Computed values

Ba1 Hf2 O6 Sr1 in Pmm2, no. 25, uniaxial strain ∥ [001]: +1.2% by DFT (PBE) → lattice constant a 4.168 Å, lattice constant b 5.887 Å, lattice constant c 5.984 Å, density 7.667 g/cm³, mean distance to the nearest neighbour 2.234 Å, shortest distance from Ba to its first shell of neighbours 2.944 Å
Mn2FePtZn4 in Pmmm, +2% uniaxial strain along [100], other dimensions held by DFT (PBEsol) → calculated band gap 0.00 eV
Cl1 I1 Ni1, two-dimensional structure, biaxially strained in plane by +1% by vdW-DF2 → net moment 0.67 μB per atom
Mo1 S1 Se1 in P-6m2, no. 187, -0.8% isotropic strain within the (0001) plane by PBE+D3(BJ) → energy relative to the unstrained cell 2.042 meV/atom, mean in-plane stress, positive in tension -2.070 GPa